r²SCAN-D4//ωB97X-D3(BJ) predicts that the EI fragmentation Ru(C6H6)2 + e⁻ → [C6H6]⁺ + Ru(C6H6) + 2e⁻ (gas phase) (remark: not checked against measurements) has a thermochemical threshold Eth(0 K) of 11.06 eV.
RPBE//r²SCAN+rVV10 gives the reaction HfCpCl3 → Hf(C5H5)Cl2* + Cl* (HfCpCl3 = trichloro(cyclopentadienyl)hafnium) on pristine (100) surface of TiN (1.16 nm² of surface per supercell) (remark: not checked against measurements) a ΔE_rxn (separated reactants → adsorbed products) of -0.15 eV.
PBEsol on HSE06 geometries predicts that a Si dangling bond (backed by three O) with added SH (charge 0; 3.3 Å into the amorphous SiO2 from the interface; nearest its centre are S at 0.8 Å, H at 1.2 Å and Si at 1.5 Å) in a stack of SiO2 on Si(001) (remark: atoms' shifts narrowly missed their lab check; one small model of the interface) has a defect-induced initial-state Si 2p core-level shift for one atom 1.5 Å from the defect center of 0.67 eV, a defect-induced initial-state O 1s core-level shift for one atom 2.2 Å from the defect center of 0.19 eV, a defect-induced initial-state O 1s core-level shift for one atom 2.5 Å from the defect center of 0.12 eV, a defect-induced initial-state O 1s core-level shift for one atom 2.8 Å from the defect center of 0.23 eV, a defect-induced initial-state O 1s core-level shift for one atom 3.3 Å from the defect center of -0.07 eV and a defect-induced initial-state O 1s core-level shift for one atom 3.4 Å from the defect center of 0.00 eV.
transition-state theory on PBE0-D3(BJ) predicts that the gas-phase reaction SbH2Br → SbH + HBr (remark: not checked against measurements; the products need a change of spin) has a log10 k∞ (s⁻¹) at 200 °C of -8.2, a log10 k∞ (s⁻¹) at 300 °C of -4.3 and a log10 k∞ (s⁻¹) at 400 °C of -1.6.